RPBE gives diffusion of the interstitial O along the Σ3 (111)[1-10] symmetric tilt grain boundary in CsCl-type NiAl (remark: not checked against measurements) an energy of the defect at the boundary minus that of the same defect in bulk NiAl of -1.20 eV.